Calculated properties

[r²SCAN+rVV10] Sc,H-codoped polar orthorhombic Hf0.5Zr0.5O2 (Pca2₁) with Sc on 6.25% of cation sites and H on 3.12% of anion sites, stress-free, one quasi-random Hf15Zr15Sc2O62H2 cell, uniform polarization reversal with oxygen crossing the cation planes, through Pbcm: mean distance moved by the anions relative to the cations = 0.703 angstrom, mean effective charge of an anion over its switching displacement = -1.96 e
[HSE06+D3(BJ)] extra oxygen atom in an interstitial position near the boundary between SiO2 (amorphous) and MoS2 (monolayer), 7.8 Å into the amorphous SiO2 from interface 2, bonded to 1 O + 1 Si at charge 0, bonded to 2 Si at charge -2, Fermi level at the VBM of monolayer MoS2, against O2 molecules (remark: one site in one model; not checked against measurements): defect formation energy E_f for q = 0 = 1.35 eV, defect formation energy E_f for q = -1 = 2.59 eV, defect formation energy E_f for q = -2 = 3.41 eV
[r²SCAN+rVV10] parallel-stacked CdCl2 on top of ZrSe2, halfway from AbC AbC to AbC BcA stacking, sites lettered from the bottom, anions in capitals, strained to a common lattice (remark: not checked against measurements): E_rel (reference: AbC AbC stacking) = 16.96 meV per unit cell, interlayer distance between facing atomic planes = 3.213 angstrom, electrostatic potential step Δφ across the slab (vacuum above minus below) = 54.4 mV
[RPBE] diffusion of the pair of substitutional Cl and a vacancy on Si sites along the coherent interface of C54 TiSi2(001) with O-terminated α-quartz SiO2(0001), matched at 1:1 surface cells, rotated by 0.1°, SiO2 strained by -2.9% and -3.4%, with a the shortest axis and c the longest (remark: the same calculation in r2SCAN missed its lab check; an idealized interface): segregation energy relative to the same defect in bulk TiSi2 (negative = favourable) = -3.62 eV
[transition-state theory on HSE06-D3(BJ)//r²SCAN+rVV10] H-Ge(111) surface with each top Ge atom singly terminated, etch step (*Ge)Ge(OH)3 + H2O(g) → *GeH + Ge(OH)4(g) (H2O breaking the last Ge-Ge back bond), 1.25 nm² cell (remark: r2SCAN+rVV10 missed its lab check on barriers): log10 of the forward rate per vacant site (s⁻¹) from the gas at a reactant partial pressure of 1 Torr and 25 °C = -21.8, log10 of the forward rate per vacant site (s⁻¹) from the gas at a reactant partial pressure of 1 Torr and 250 °C = -11.7, log10 of the forward rate per vacant site (s⁻¹) from the gas at a reactant partial pressure of 1 Torr and 600 °C = -6.2, log10 of the rate constant in s⁻¹ for passage from the adsorbed state through the TS at 25 °C = -18.3, log10 of the rate constant in s⁻¹ for passage from the adsorbed state through the TS at 250 °C = -5.2, log10 of the rate constant in s⁻¹ for passage from the adsorbed state through the TS at 600 °C = 1.8
[LDA on PBEsol geometries] HfN in Fm-3m, tantalum atoms randomly occupying hafnium lattice sites, 12.0 per 100 lattice sites, or 24% of the Hf sites: g(EF), electronic density of states per atom at the Fermi level = 0.31 states/(eV atom)
[PBEsol + non-self-consistent spin-orbit coupling on rescaled r²SCAN geometries] NbAs in I41md, unsupported 2.95-nm-thick nanosheet with (001) faces, made, 20 atomic layers, unlike faces with the top one Nb-terminated, with 8.3 F atoms/nm² adsorbed in an ordered layer on the top face, 300 K, current along the more conductive in-plane <100> axis (remark: not checked against measurements): ballistic Landauer conductance per unit width at μ − EF = -0.2 eV = 14.1 G₀/nm, ballistic Landauer conductance per unit width at μ − EF = -0.1 eV = 12.0 G₀/nm, ballistic Landauer conductance per unit width at μ − EF = +0.1 eV = 6.10 G₀/nm, ballistic Landauer conductance per unit width at μ − EF = +0.2 eV = 6.19 G₀/nm
[r2SCAN] zinc-blende AlAs in F-43m, Cu on Al's site, in its lowest form at each charge (remark: the spin is unsure; not checked against measurements): relaxation volume in charge state 0 = -4.1 Å3, lowest (most negative or least positive) strain derivative of the formation energy among defect orientations, (001) biaxial tension, q = 0 = -11 meV/%, biaxial strain coefficient of the defect formation energy ((001) plane, tensile positive), highest value over all orientations, charge state 0 = 35 meV/%, dE_f/dε for uniaxial stress ∥ [110] (ε > 0 in tension, q = 0, min. over orientations) = -37 meV/%, strain sensitivity of the defect formation energy under [110] uniaxial tensile stress, signed maximum over orientations (q = 0) = 27 meV/%
[r²SCAN molecular dynamics] clean Si(100)-p(2×2) with buckled dimers, one impact of a neutral 50 eV Xe atom, incident along the normal, on a line that passes 1.79 Å from Si at the top and 0.84 Å from Si 1.4 Å below the top, slab at 0 K (remark: not checked against measurements; a longer run might end differently; not converged with the k-mesh; one trajectory, not a mean): relaxed Xe depth below the highest host atom (negative above), for the Xe that stays = -1.4 angstrom, distance from the Xe that stays to the nearest Si atom (after relaxing) = 3.99 Å, N_broken, slab bonds still broken between remaining atoms after relaxing = 13, number of bonds formed anew between the slab's remaining atoms, relaxed structure = 18
[transition-state theory with Eckart tunneling on r²SCAN-D4//ωB97X-D3(BJ)] gas-phase protolysis MoHCp(CO)3 + HCOOH → Mo(HCOO)Cp(CO)3 + H2 (remark: the same calculation in ωB97M-V missed its lab check on rates): log10(k∞/cm³ molecule⁻¹ s⁻¹) at 100 °C = -37.5, log10(k∞/cm³ molecule⁻¹ s⁻¹) at 200 °C = -32.6, log10(k∞/cm³ molecule⁻¹ s⁻¹) at 300 °C = -29.3, log10(k∞/cm³ molecule⁻¹ s⁻¹) at 400 °C = -27.0
[RPBE at r²SCAN's lattice] sapphire (Al2O3), aluminum interstitial (Al_i), charge -1, C1 symmetry (remark: the structure may be metastable in r2SCAN): mean Al–O distance (defect Al to 3 O neighbours) = 1.924 angstrom
[binary-encounter-Bethe (BEB) theory on G0W0 levels//ωB97X-D3(BJ)] gaseous WOCl4(py), name: tetrachlorooxo(pyridine)tungsten (remark: not checked against measurements): maximum total electron-impact ionization cross section = 32.9 Å², E(σ_max) for electron-impact ionization = 73 eV
[rev-vdW-DF2//r²SCAN+rVV10] clean (100) surface of MgO following HBr adsorption to a coverage of 2.8 molecules/nm², removal of one surface atom as MgBr2(g), 1.41 nm² cell (remark: not checked against measurements; a rebuilt layer, which a real surface needn't reach; an upper bound): removal energy of the most easily removed site found, with surface species providing any ligands = 2.21 eV
[HSE06] monoclinic P21/c ZrO2 co-doped with Ca (6.25%) and Ta (12.5%) on the cation sublattice, stress-free, one quasi-random Zr26Ta4Ca2O64 cell: direction-averaged clamped-strain static permittivity = 20.0, lowest principal static dielectric constant at constant strain = 16.5, intermediate principal clamped static permittivity ε^S = 20.7, highest principal static k value at fixed strain = 22.7
[RPBE//r²SCAN+rVV10] HfOF2 (amorphous), ligand transfer F* + Al(CH3)3 → CH3* + AlF(CH3)2, which hands CH3 to a top Hf atom (originally bonded to 6 F), 1.39 nm² cell (remark: r2SCAN+rVV10 missed its lab check on barriers; a higher saddle may lie on the way; a more strongly bound state lies off this path; one site of one small amorphous model; the barrier may be largely the molecule's release from another site): maximum energy climb along the path through desorption, from any state to a later one = 0.98 eV
[r²SCAN+rVV10] polar orthorhombic (Pca21) ZrO2 with Sn on 6.25% of the cation sites, (111) film at -2% biaxial strain, one quasi-random Zr30Sn2O64 cell, uniform polarization reversal with the polar and spacer layers swapping roles (remark: not checked against measurements): ΔEsw (switching barrier) = 33.4 meV per formula unit, energy difference between the reversed and initial states at fixed dopant positions = 0.0 meV per formula unit, Ps along c (ΔP/2) = 57.4 μC/cm², OOP spontaneous polarization = 34.3 μC/cm²
[rev-vdW-DF2] reaction MoBr4* + Si* -> MoBr3* + SiBr* on silicon-terminated tetragonal MoSi2(112) precovered with 16.9 Si/nm², 1.24 nm² cell (remark: the layer has a lower arrangement that the search missed; the surface itself rearranges; the layer rearranges into a lower form than its reference): length of the breaking Mo-Br bond in the transition state = 2.69 angstrom, Br-Si bond length in the transition state (forming bond) = 2.92 angstrom, ν_imag of the transition state (magnitude, slab frozen) = 24 cm-1, net QTAIM charge on the adsorbate in the transition state = -0.82 e, change in forward activation energy on including zero-point energy = 0.00 eV
[HSE06] β-Si3N4, carbon-titanium pair (C_Si–Ti_Si), charge -3, spin 1/2, about C1 symmetry, nucleus: Si with 4 N at 1.70 to 1.76 Å, 2.95 Å from the atom with the most spin: site spin magnetisation (Voronoi-cell integration) = 0.002 electrons, site-projected net spin of s character (PAW sphere) = 0.001 electrons, integrated p spin density inside the atomic PAW sphere = 0.001 electrons
[HISS] zinc-blende SiC, nitrogen at an interstitial site (N_i), net spin 0 μB at charge +1 and 1 μB at charge 0 (remark: the spin is unsure): offset ΔQ of the potential energy curve minima for charge states +1 and 0 = 0.66 amu^½ Å, maximum ionic displacement between the +1 and 0 charge states = 0.07 angstrom
[r²SCAN + T-matrix and Boltzmann transport] zinc-blende BP in F-43m, Y on B's site, charge +2, Y relaxed off the site, no free-carrier scattering (remark: this method missed its lab check on dopants that give free carriers; rough, as its electronic state depends on the k-points; rough, as an atom is too loosely held to be harmonic; sensitive to a small gap between the defect's levels; its structure depends on the supercell's size): lattice thermal conductivity at room temperature for a defect concentration of 1 × 10¹⁷ cm⁻³ = 465 W/(m K), lattice thermal conductivity (LTC) with 1 × 10^18 defects/cm^3 at room temperature = 422 W/(m K), phonon thermal conductivity at room temperature and a defect density of 1 × 10¹⁹ cm⁻³ = 280 W/(m K), lattice thermal conductivity at room temperature for a defect concentration of 1 × 10²⁰ cm⁻³ = 96.1 W/(m K)
[r2SCAN] cubic BAs in F-43m, vacancy of B next to interstitial H, charge -2, nearly C3v symmetry, atom: the defect's H, with 1 As as neighbours (remark: the structure may be metastable in r2SCAN; may depend on the cell's size and k-points; nearly free or unstable along this axis, and far from harmonic): lowest eigenvalue of the single-atom Hessian (all other atoms frozen) = 0.01 eV/Å²
[HSE06 ΔSCF on r²SCAN geometries] In2O3 in the amorphous state, In atom (neighbours O at 2.04, 2.09, 2.12 and 2.12 Å; nearest metal In at 3.10 Å; 3.42 Å from the defect) at interstitial H (charge +1; as a hydroxyl; nearest metals In at 2.6 Å, In at 2.6 Å, In at 2.6 Å, In at 2.7 Å and In at 2.8 Å) (remark: not checked against measurements; a learned potential made the glass; without the cell's charged background, about 0.2 eV higher per unit of positive charge): EB(In 3d) − ⟨EB(In 3d, defect-free film)⟩ = 0.41 eV
[RPBE//r²SCAN+rVV10] β-ZrF4(100) with one added ZrF4 unit, reaction Zr* + F* + HI(g) → ZrI* + HF(g) at the added Zr atom (originally bonded to 6 F), 1.54 nm² cell (remark: not checked against measurements): energy of reaction for ligand uptake = 0.46 eV
[PBEsol] hydroxylated monoclinic HfO2(001) (bridging OH density 7.6 nm⁻²), band of the Hf-O stretch of O bonded to three Hf (mixed with the antisymmetric Hf-O stretch of O bonded to three Hf; the lower in wavenumber of 2 such; one mode per cell) at the reacting site after the step O-H* + O-HfCl3* → (O)2HfCl2* + HCl (earlier: HfCl4 binds at O-H and loses Cl as HCl; one surface proton had also moved), 1.1 nm² cell (remark: such values missed their lab check in r2SCAN+rVV10; the product may have lower forms; less sure, as it couples to atoms that were held): ν̃_harm = 397 cm-1
[HSE06] CdTe, tellurium-site vacancy (V_Te), in its lowest form at each charge (remark: not checked against measurements): (2+/0) charge transition level above the VBM = 1.15 eV, pressure coefficient of the (+2/0) transition level relative to the valence band maximum = -184 meV/GPa, shift per unit pressure of the (+2/0) trap depth measured from the conduction band edge, EC − ET = 270 meV/GPa
[rev-vdW-DF2] clean rutile GeO2(110) slab, ordered monolayer of the thiol C10H5F17S (R-SH → RS* + H*, R = 1H,1H,2H,2H-perfluorodecyl, H* on a surface anion) (remark: not checked against measurements; sensitive to the slab's thickness; a small difference, which magnifies errors): differential reaction energy per molecule from 2.24 to 2.80 molecules/nm² (negative = favorable) = -2.2 eV, differential reaction energy per molecule from 2.80 to 3.74 molecules/nm² (negative = favorable) = -0.9 eV
[HISS] rutile TiO2 in P42/mnm, nickel incorporated on the titanium sublattice (Ni_Ti), net spin 0 μB at charge 0 and 1 μB at charge -1 (remark: the same atoms are lower as another defect; the spin is unsure; a lower electronic state was found; depends on the cell's size; such values missed their lab check): emission FWHM at 0 K for electron capture in charge state 0 = 0.58 eV
[LC-ωPBE-D3(BJ)/SMD//B3LYP-D4] the aqueous cleavage of the Si-O bond of Si-OH at a corner of the cube Si8O12, whose other corners bear H (a cluster model of SiO2) by F⁻, 3 further explicit waters, etchant at 1 mol/L, associative path (remark: this method missed its lab check): largest free energy barrier at 25 °C measured from the reactants or any preceding minimum = 120.8 kJ/mol, decadic logarithm of the Eyring–Polanyi rate per bond in s⁻¹ at 25 °C with etchant at 1 mol dm⁻³ = -8.4
[PBEsol ΔSCF on r²SCAN+rVV10 geometries] OH-terminated m-ZrO2(-111) (4.5 bridging OH nm⁻²), Ru atom (bonded to 8 C) of intact adsorbed RuCpEt(CO)2, coverage 0.75 per nm² (remark: its lab check passed, but had no case like this; its calibration, in a metal, may not carry over; less sure for a transition metal in a compound): Ru 3d5/2 binding energy (referenced to the vacuum level of the adsorbate-free surface, calibrated to one measured line) = 286.83 eV
[r²SCAN+rVV10] polar orthorhombic Hf0.5Zr0.5O2 (space group 29) with cation-site Sr at 3.12% and compensating O vacancies on 1.56% of the O sublattice, clamped to the polar phase's (001) plane at -3% biaxial strain, in its own lowest orientation, one quasi-random Zr16Hf15SrO63 cell: average Bader charge of Sr = 1.59 e, average Bader charge of Hf = 2.72 e, average Bader charge of Zr = 2.68 e, average Bader charge of O = -1.35 e
[r²SCAN+rVV10//rev-vdW-DF2] atomic Al adsorbed on Al-terminated RuAl(100) precovered with 14.9 Al per nm², 1.61 nm² cell (remark: the same calculation in rev-vdW-DF2 missed its lab check on clean surfaces; the layer is metastable): formation energy referenced to solid Al = -0.01 eV
[ωB97M-V//ωB97X-D3(BJ)] gas-phase dissociative electron attachment e⁻ + Hf(GeH3)(NMe2)3 → Hf(NMe2)3⁻ + GeH3 (remark: not checked against measurements): reaction threshold energy from thermochemistry at 0 K = 3.08 eV